First-principles data

bare W(110), pentakis(dimethylamido)tantalum adsorbed on a full inhibitor layer of (dimethylamino)trimethylsilane (bound by SiMe3(NMe2) → SiC5H14N* + ½ H2; 2.0 per nm²), less one molecule per cell,, 1.48 nm² cell by transition-state theory on r²SCAN+rVV10 (remark: not checked against measurements; its electronic state is in doubt; with estimated vibrations) => activation energy for molecular desorption from the Arrhenius equation at 250 °C 1.22 eV, log10 of the pre-exponential for desorption of the adsorbed molecule without reaction, in s⁻¹, at 250 °C 19.6, common logarithm of k_des in s⁻¹ for the molecularly adsorbed species leaving intact at 150 °C 5.1, common logarithm of k_des in s⁻¹ for the molecularly adsorbed species leaving intact at 250 °C 7.9, common logarithm of k_des in s⁻¹ for the molecularly adsorbed species leaving intact at 350 °C 9.8
amorphous SiO2 with 4.1 OH/nm², bis(ethylcyclopentadienyl)ruthenium adsorbed on a full inhibitor layer of bis(dimethylamino)dimethylsilane (bound by SiMe2(NMe2)2 + H* → SiC4H12N* + C2H7N; 2.1 per nm²), 1.45 nm² surface unit cell by transition-state theory on r²SCAN+rVV10 (remark: not checked against measurements; one patch of a glass that a learned potential made; the slab has a lower form; with estimated vibrations) => activation energy for molecular desorption from the Arrhenius equation at 250 °C 0.68 eV, log10 of the pre-exponential for desorption of the adsorbed molecule without reaction, in s⁻¹, at 250 °C 18.2, common logarithm of k_des in s⁻¹ for the molecularly adsorbed species leaving intact at 150 °C 10.2, common logarithm of k_des in s⁻¹ for the molecularly adsorbed species leaving intact at 250 °C 11.7, common logarithm of k_des in s⁻¹ for the molecularly adsorbed species leaving intact at 350 °C 12.8
clean C54-TiSi2(001) surface, MoCl5 adsorbed on a full inhibitor layer of acetic acid (bound by AcOH → C2H3O2* + H*; 3.2 per nm²), less one molecule per cell,, 1.57 nm² surface unit cell by transition-state theory on rev-vdW-DF2//r²SCAN+rVV10 (remark: not checked against measurements; the slab has a lower form; with estimated vibrations) => activation energy for molecular desorption from the Arrhenius equation at 400 °C 3.60 eV, common logarithm of k_des in s⁻¹ for the molecularly adsorbed species leaving intact at 250 °C -15.3, common logarithm of k_des in s⁻¹ for the molecularly adsorbed species leaving intact at 400 °C -7.6, common logarithm of k_des in s⁻¹ for the molecularly adsorbed species leaving intact at 550 °C -2.7
AlN(0001) with θ(NH2) = 0.75 and θ(NH3) = 0.25 per top-layer Al atom, acetic acid adsorbed, 1.00 nm² surface unit cell by transition-state theory on ωB97M-V//r²SCAN+rVV10 (remark: not checked against measurements; the polar slab has an unscreened field) => activation energy for molecular desorption from the Arrhenius equation at 250 °C 0.50 eV, common logarithm of k_des in s⁻¹ for the molecularly adsorbed species leaving intact at 150 °C 10.6, common logarithm of k_des in s⁻¹ for the molecularly adsorbed species leaving intact at 250 °C 11.8, common logarithm of k_des in s⁻¹ for the molecularly adsorbed species leaving intact at 350 °C 12.5, common logarithm of k_des in s⁻¹ for the molecularly adsorbed species leaving intact at 450 °C 13.1
amorphous Si3N4 with surface densities of 4.3 NH2 and 4.3 NH per nm², trimethylaluminium adsorbed, 1.16 nm² surface unit cell by transition-state theory on optB88-vdW//r²SCAN+rVV10 (remark: not checked against measurements; one patch of a glass that a learned potential made; the slab has a lower form) => activation energy for molecular desorption from the Arrhenius equation at 250 °C 1.51 eV, common logarithm of k_des in s⁻¹ for the molecularly adsorbed species leaving intact at 150 °C 1.0, common logarithm of k_des in s⁻¹ for the molecularly adsorbed species leaving intact at 250 °C 4.4, common logarithm of k_des in s⁻¹ for the molecularly adsorbed species leaving intact at 350 °C 6.7, common logarithm of k_des in s⁻¹ for the molecularly adsorbed species leaving intact at 450 °C 8.4
amorphous Al2O3 with 7.2 OH/nm², MoO2Cl2 adsorbed on a full inhibitor layer of (dimethylamino)trimethylsilane (bound by SiMe3(NMe2) + H* → SiC3H9* + C2H7N; 2.7 per nm²), less one molecule per cell,, 1.11 nm² surface unit cell by transition-state theory on ωB97M-V//r²SCAN+rVV10 (remark: not checked against measurements; one patch of a glass that a learned potential made; the slab has a lower form; with estimated vibrations) => activation energy for molecular desorption from the Arrhenius equation at 400 °C 1.43 eV, common logarithm of k_des in s⁻¹ for the molecularly adsorbed species leaving intact at 250 °C 3.6, common logarithm of k_des in s⁻¹ for the molecularly adsorbed species leaving intact at 400 °C 6.7, common logarithm of k_des in s⁻¹ for the molecularly adsorbed species leaving intact at 550 °C 8.6
Ru(0001) (clean surface), (1,3-cyclohexadiene)(p-cymene)ruthenium adsorbed on a full inhibitor layer of aniline (bound by aniline → C6H6N* + ½ H2; 1.9 per nm²), 1.57 nm² surface unit cell by transition-state theory on rev-vdW-DF2//r²SCAN+rVV10 (remark: not checked against measurements; with estimated vibrations) => activation energy for molecular desorption from the Arrhenius equation at 250 °C 0.88 eV, common logarithm of k_des in s⁻¹ for the molecularly adsorbed species leaving intact at 150 °C 8.4, common logarithm of k_des in s⁻¹ for the molecularly adsorbed species leaving intact at 250 °C 10.5, common logarithm of k_des in s⁻¹ for the molecularly adsorbed species leaving intact at 350 °C 11.8
Mo(110) (clean surface), MoCl5 adsorbed on a full inhibitor layer of pentanenitrile (bound by BuCN → C5H8N* + ½ H2; 2.6 per nm²), less one molecule per cell,, 1.54 nm² surface unit cell by transition-state theory on optB88-vdW//r²SCAN+rVV10 (remark: not checked against measurements; with estimated vibrations) => activation energy for molecular desorption from the Arrhenius equation at 400 °C 5.32 eV, common logarithm of k_des in s⁻¹ for the molecularly adsorbed species leaving intact at 250 °C -33.3, common logarithm of k_des in s⁻¹ for the molecularly adsorbed species leaving intact at 400 °C -21.8, common logarithm of k_des in s⁻¹ for the molecularly adsorbed species leaving intact at 550 °C -14.5
(111) face of TiN with a complete NH adlayer in the bulk-continuation nitrogen sites, RuO4 adsorbed, 0.93 nm² surface unit cell by transition-state theory on r²SCAN+rVV10 (remark: not checked against measurements; a structure isn't fully relaxed; includes a rearrangement of the surface) => activation energy for molecular desorption from the Arrhenius equation at 250 °C 2.69 eV, log10 of the pre-exponential for desorption of the adsorbed molecule without reaction, in s⁻¹, at 250 °C 16.4, common logarithm of k_des in s⁻¹ for the molecularly adsorbed species leaving intact at 150 °C -15.6, common logarithm of k_des in s⁻¹ for the molecularly adsorbed species leaving intact at 250 °C -9.5, common logarithm of k_des in s⁻¹ for the molecularly adsorbed species leaving intact at 350 °C -5.4, common logarithm of k_des in s⁻¹ for the molecularly adsorbed species leaving intact at 450 °C -2.4
hydroxylated monoclinic ZrO2(-111), with 4.5 bridging OH per nm², aniline adsorbed, 1.33 nm² cell by transition-state theory on optB88-vdW//r²SCAN+rVV10 (remark: not checked against measurements; includes a rearrangement of the surface) => activation energy for molecular desorption from the Arrhenius equation at 250 °C 1.53 eV, common logarithm of k_des in s⁻¹ for the molecularly adsorbed species leaving intact at 150 °C -0.5, common logarithm of k_des in s⁻¹ for the molecularly adsorbed species leaving intact at 250 °C 3.0, common logarithm of k_des in s⁻¹ for the molecularly adsorbed species leaving intact at 350 °C 5.3, common logarithm of k_des in s⁻¹ for the molecularly adsorbed species leaving intact at 450 °C 7.0
amorphous WO3 with 4.1 OH per nm² (a model of tungsten's native oxide), carrying the product of O-H* + Ru(EtCp)2 → O-Ru(EtCp)* + EtCpH, H2 adsorbed, 1.46 nm² surface unit cell by transition-state theory on rev-vdW-DF2//r²SCAN+rVV10 (remark: not checked against measurements; one patch of a glass that a learned potential made) => activation energy for molecular desorption from the Arrhenius equation at 250 °C 0.24 eV, common logarithm of k_des in s⁻¹ for the molecularly adsorbed species leaving intact at 150 °C 12.4, common logarithm of k_des in s⁻¹ for the molecularly adsorbed species leaving intact at 250 °C 13.0
amorphous TiO2 with 4.1 OH/nm², MoO2Br2 adsorbed, 1.46 nm² surface unit cell by transition-state theory on ωB97M-V//r²SCAN+rVV10 (remark: not checked against measurements; one patch of a glass that a learned potential made) => activation energy for molecular desorption from the Arrhenius equation at 250 °C 1.26 eV, common logarithm of k_des in s⁻¹ for the molecularly adsorbed species leaving intact at 150 °C 3.4, common logarithm of k_des in s⁻¹ for the molecularly adsorbed species leaving intact at 250 °C 6.4, common logarithm of k_des in s⁻¹ for the molecularly adsorbed species leaving intact at 350 °C 8.3, common logarithm of k_des in s⁻¹ for the molecularly adsorbed species leaving intact at 450 °C 9.7
Cu(111) (clean surface), H2O adsorbed on a full inhibitor layer of HCOOH (bound by HCOOH → CHO2* + ½ H2; 6.7 per nm²), 1.48 nm² surface unit cell by transition-state theory on rev-vdW-DF2//r²SCAN+rVV10 (remark: r2SCAN+rVV10 missed its lab check on layers' densities and losses; includes a rearrangement of the surface) => activation energy for molecular desorption from the Arrhenius equation at 250 °C 0.46 eV, common logarithm of k_des in s⁻¹ for the molecularly adsorbed species leaving intact at 150 °C 11.6, common logarithm of k_des in s⁻¹ for the molecularly adsorbed species leaving intact at 250 °C 12.6
amorphous HfO2 with 6.7 OH/nm², MoOF4 adsorbed, 1.19 nm² surface unit cell by transition-state theory on optB88-vdW//r²SCAN+rVV10 (remark: not checked against measurements; includes a rearrangement of the surface; one patch of a glass that a learned potential made; the adsorbed molecule has a nearly broken bond) => activation energy for molecular desorption from the Arrhenius equation at 250 °C 2.12 eV, common logarithm of k_des in s⁻¹ for the molecularly adsorbed species leaving intact at 150 °C -7.3, common logarithm of k_des in s⁻¹ for the molecularly adsorbed species leaving intact at 250 °C -2.5, common logarithm of k_des in s⁻¹ for the molecularly adsorbed species leaving intact at 350 °C 0.8, common logarithm of k_des in s⁻¹ for the molecularly adsorbed species leaving intact at 450 °C 3.1
amorphous Ta2O5 with 4.7 OH/nm², MoCl5 adsorbed on a full inhibitor layer of butanethiol (bound by BuSH + OH* → C4H9S* + H2O; 3.1 per nm²), 1.27 nm² surface unit cell by transition-state theory on rev-vdW-DF2//r²SCAN+rVV10 (remark: not checked against measurements; one patch of a glass that a learned potential made; other bonds change too; the slab has a lower form; with estimated vibrations) => activation energy for molecular desorption from the Arrhenius equation at 400 °C 1.10 eV, common logarithm of k_des in s⁻¹ for the molecularly adsorbed species leaving intact at 250 °C 6.3, common logarithm of k_des in s⁻¹ for the molecularly adsorbed species leaving intact at 400 °C 8.7, common logarithm of k_des in s⁻¹ for the molecularly adsorbed species leaving intact at 550 °C 10.2
OH-terminated disordered RuO2 layer on Ru(0001) at 3.8 OH/nm², modelling native ruthenium oxide, MoOF4 adsorbed, 1.57 nm² surface unit cell by transition-state theory on optB88-vdW//r²SCAN+rVV10 (remark: not checked against measurements; a structure isn't fully relaxed; its electronic state is in doubt; one patch of a glass that a learned potential made; the reference surface relaxed to a lower form) => activation energy for molecular desorption from the Arrhenius equation at 250 °C 1.87 eV, common logarithm of k_des in s⁻¹ for the molecularly adsorbed species leaving intact at 150 °C -4.5, common logarithm of k_des in s⁻¹ for the molecularly adsorbed species leaving intact at 250 °C -0.2, common logarithm of k_des in s⁻¹ for the molecularly adsorbed species leaving intact at 350 °C 2.6, common logarithm of k_des in s⁻¹ for the molecularly adsorbed species leaving intact at 450 °C 4.7
amorphous Si2N2O substrate exposing 1.7 NH2, 3.4 OH and 3.4 NH sites per square nanometer, methylsilane adsorbed, 1.18 nm² surface unit cell by transition-state theory on optB88-vdW//r²SCAN+rVV10 (remark: not checked against measurements; one patch of a glass that a learned potential made; the slab has a lower form) => activation energy for molecular desorption from the Arrhenius equation at 250 °C 0.37 eV, common logarithm of k_des in s⁻¹ for the molecularly adsorbed species leaving intact at 150 °C 10.6, common logarithm of k_des in s⁻¹ for the molecularly adsorbed species leaving intact at 250 °C 11.5, common logarithm of k_des in s⁻¹ for the molecularly adsorbed species leaving intact at 350 °C 12.1, common logarithm of k_des in s⁻¹ for the molecularly adsorbed species leaving intact at 450 °C 12.4